With DD-PBE0 on HSE06 geometries, we obtain for S on C's site next to interstitial O in 4H-SiC (P63mc) (4H polytype, charge +1, spin 1/2, on the quasi-cubic site of C, about C1 symmetry, nucleus: C with 4 Si at 1.87 to 1.89 Å, 2.75 Å from the atom with the most spin) (remark: this charge is never the stable one) a ¹³C isotropic hyperfine parameter a_iso of 22.3 MHz, a ¹³C anisotropic hyperfine parameter b (A∥ = a + 2b) of 4.57 MHz and a Voronoi spin population of the atom of 0.043 electrons. With DD-PBE0 on HSE06 geometries, we obtain for Si on C's site next to a vacancy of C in C (Fd-3m) (charge 0, spin 1, about D3d symmetry, nucleus: C with 4 C at 1.54 to 1.56 Å, 1.54 Å from the atom with the most spin, mean of 6 alike) a ¹³C isotropic hyperfine parameter a_iso of -3.62 MHz, a ¹³C anisotropic hyperfine parameter b (A∥ = a + 2b) of 0.47 MHz and a Voronoi spin population of the atom of 0.000 electrons.